r2SCAN predicts that Al3Fe14Dy2 (space group R3m) (remark: 4f moments left out) has a net magnetic moment μ of 1.8 μB per atom.
r²SCAN, with independent particles predicts that Zr2Bi5O12 (space group C2/m) has a film k at 365 nm of 0.31 and a film refractive index at 365 nm of 2.65.
r2SCAN gives SnNi5Se2 (space group I4/mmm) a G-modulus of 29 GPa and a Young's modulus of 71 GPa.
Boltzmann equation in the hybrid HSE06 gives LuYO4 (space group Cm) a fractional contribution of the wave-like channel to κ_ph at T = 300 K (BTE, HSE06 force constants) of 1.11 %, a ratio of κ_L along the most conductive direction to that along the least conductive at 300 K (Boltzmann transport, HSE06) of 1.40, a lowest principal lattice thermal conductivity κ_lat at T = 300 K with the HSE06 hybrid functional of 11.7 W m⁻¹ K⁻¹, a mode-averaged relative phonon linewidth ⟨Γ/ω⟩ (HSE06 + BTE, 300 K) of 1.28 % and an average lattice thermal conductivity at 300 K from the Boltzmann transport equation (HSE06) of 14.60 W m⁻¹ K⁻¹.
an optimally tuned hybrid (PBE-based, with a spin-orbit correction) predicts that Al2CuAgTe4 (space group I-4) has a calculated energy difference ΔE_g between the smallest direct and fundamental band gaps using the optimally tuned (OT) hybrid of 0.00 eV.
r2SCAN predicts that a (101) slab of germanium(IV) oxide (space group I-42d) has an E_surf of 0.7 J m-2.
r²SCAN+U gives LiGdUF8 (space group I-4) (remark: the magnetic order is undecided) a largest atom-resolved magnetic moment of 6.85 μ_B and a magnetization of 0.37 T.
r2SCAN predicts that ordered Mg0.5Cd0.5Te0.25Se0.75 (space group C2) has a r2SCAN electronic dielectric constant of 5.42.
r²SCAN+U predicts that a (10-12) slab of CrErTeO6 (space group P-31c) has an E_surf of 1.4 J m-2.
HSE06 predicts that Ag2GeTe2Se (space group Cmc21) has a calculated bandgap energy of 0.6 eV.
HSE06+D3 predicts that beta-diarsenic tritelluride has a net magnetic moment μ of 0.0 μB per atom.
r2SCAN predicts that IrFe4 (space group I4/m) has a largest atom-resolved magnetic moment of 2.94 μ_B, a magnetization of 2.25 T, a spin polarization ratio at the Fermi energy (absolute value) of 18 % and a magnetic energy difference ΔE = E_other − E_FM (lowest-energy other order) of 115 meV per magnetic atom.
DD-RSH-CAM with spin-orbit coupling gives AgC2O2 (space group P21/c) a calculated bandgap energy of 3.7 eV.
r2SCAN gives AgCuHgSiSe4 (space group I-4) a lattice thermal conductivity along the a axis at 300 K from the Boltzmann transport equation with r2SCAN of 0.69 W m⁻¹ K⁻¹, a lattice thermal conductivity along the b axis at 300 K (BTE, r2SCAN) of 0.69 W m⁻¹ K⁻¹, a lattice thermal conductivity κ_L in the c direction at 300 K from the phonon BTE with the r2SCAN functional of 0.58 W m⁻¹ K⁻¹, a r2SCAN BTE mean free path Λ_50 at 50% thermal conductivity accumulation at 300 K of 20.8 nm, a Tr(κ_L)/3 of the isotopically pure material at 300 K (BTE, r2SCAN functional) of 0.66 W m⁻¹ K⁻¹ and a 4-phonon to total scattering rate ratio for heat-carrying modes (phonon BTE, r2SCAN, 300 K) of 30.9 %.
r²SCAN+rVV10 gives a (01-11) slab of Ga3O7As (space group R3m) (remark: may be polar) an E_surf of 1.6 J m-2.
HSEsol predicts that Ag2Ga2Te3S (space group C2) has an ε_∞ of 8.25, a lowest optical phonon frequency at Γ of 34 1/cm and an ω_max(Γ) with LO–TO splitting of 353 1/cm.
r2SCAN predicts that the (110) surface of LaPtGe (space group I41md) has an E_surf of 1.1 J m-2.
r²SCAN+U predicts that MnNiNd2O6 double perovskite has a ΔH_f of -2.8 eV per atom.
r2SCAN predicts that Tl7Sr (space group Fm-3m) has a ΔH_f of -0.1 eV per atom.
Meep, on r²SCAN+U with the gap of HSE06 predicts that Sr2Mn2O5 (space group Pbam) has an extinction ratio of the wire grid at 365 nm of 4.1 dB and a pass-axis transmittance of the wire grid at 365 nm of 89 %.
r²SCAN+rVV10 gives InNaSe2 (space group Fd-3m) a crystallographic density D_x of 5.25 g/cm3, a decomposition energy ΔE_d (compound minus competing phases) of 10 meV atom⁻¹ and an atomisation energy per atom of 3.30 eV per atom.
r2SCAN gives a (11-1) slab of Zn2Li3SbO6 (space group C2/m) a valence band maximum below the vacuum level of 6.3 eV.
r²SCAN's bands fitted to HSE06's (with spin-orbit coupling) gives orthorhombic lanthanum indium oxide an electronic band gap used (HSE06 hybrid functional, spin-orbit effects included) of 4.31 eV.
r2SCAN predicts that Sc2MoO6 (space group P321) has an ε_∞ of 5.39, a lowest optical phonon frequency at Γ of 40 1/cm, an ω_max(Γ) with LO–TO splitting of 816 1/cm, a mean infrared-active phonon frequency of 86 1/cm and a minimum principal static dielectric constant ε_s,min of 38.2.
r2SCAN gives a (001) slab of scheelite-type strontium chromate(VI) (non-spin-polarized) an E_surf of 0.5 J m-2.
HSE06 predicts that InSrBaSbO6 (space group F-43m) has a calculated E_g (direct) of 2.87 eV.
r2SCAN predicts that PbTlK (space group Imma) has a net magnetic moment μ of 0.0 μB per atom.
r2SCAN predicts that tricalcium dinitride (space group R-3c) has a largest eigenvalue of κ_lat (r2SCAN, phonon BTE, T = 300 K) of 8.26 W m⁻¹ K⁻¹.
r²SCAN+rVV10 predicts that ordered CuIn0.5Al0.5Te2 (space group I-4) has a largest eigenvalue of κ_lat (r2SCAN, phonon BTE, T = 300 K) of 8.49 W m⁻¹ K⁻¹.
DD-r²SCANH with spin-orbit coupling gives Sn2TiO4 (space group P42/mbc) an offset of the lowest direct gap above the band gap computed with DD-r²SCANH of 0.03 eV.
PBEsol predicts that ZnCu2Sr2O2S2 (space group I4/mmm) has a G-modulus of 49 GPa and a Young's modulus of 124 GPa.
r²SCAN with the coupling to phonons predicts that Au7Pd (space group Fm-3m) has an electronic specific heat coefficient γ calculated with r2SCAN of 5.90 mJ/(mol K²).